Simulation summary

We ran PET-OMat-S (machine-learned potential) on WMo (space group I4_1/amd, #141) and found that its total energy with respect to the Cmmm-ordered phase is 0.044 meV atom⁻¹. We ran MACE-MPA-0 (machine-learned potential) on TaW (space group R-3m, #166) and found that its total energy with respect to the Cmmm-ordered phase is -8.306 meV atom⁻¹. When TiNb (space group Pm-3m, #221) is calculated with PBE (remark: doubtful: it includes the strain energy of another functional's geometry), the total energy with respect to the Cmmm-ordered phase is 44.20 meV atom⁻¹. We ran PBE+D3 on SnSi3O8 (space group Imm2, #44) (remark: doubtful: it includes the strain energy of another functional's geometry) and found that its total energy with respect to the Cmmm-ordered phase is 5.737 meV atom⁻¹. When MgZnO2 (space group C2/m, #12) is calculated with LDA, the total energy with respect to the Cmmm-ordered phase is -2.489 meV atom⁻¹. When NbW (space group Pm-3m) is calculated with PBEsol (remark: doubtful: it includes the strain energy of another functional's geometry), the total energy with respect to the Cmmm-ordered phase is 9.103 meV atom⁻¹. We ran PBEsol on VW (space group I4_1/amd, #141) and found that its total energy with respect to the Cmmm-ordered phase is 5.111 meV atom⁻¹. We ran PET-OMat-S (machine-learned potential) on RuNiAl2 (space group Cmmm, #65) (ordered, space group P4/mmm, 67% unlike pairs) and found that its total energy with respect to the Cmmm-ordered phase is -10.33 meV atom⁻¹. When TeSe3 (space group P4/mmm, #123) is calculated with LDA (remark: doubtful: it includes the strain energy of another functional's geometry), the total energy with respect to the Cmmm-ordered phase is 41.90 meV atom⁻¹. When YScIn2N4 (space group P2/m, #10) is calculated with MACE-MPA-0 (machine-learned potential), the total energy with respect to the Cmmm-ordered phase is 6.086 meV atom⁻¹. We ran PET-MAD-S 1.6 (machine-learned potential) on Y3AlN4 (space group Cmmm) (Imma order) and found that its total energy with respect to the Cmmm-ordered phase is -0.411 meV atom⁻¹. When W2TeO9 (space group Imma, #74) (ordered, space group Imma, 44% unlike pairs) is calculated with PET-OMat-S (machine-learned potential), the total energy with respect to the Cmmm-ordered phase is -4.453 meV atom⁻¹.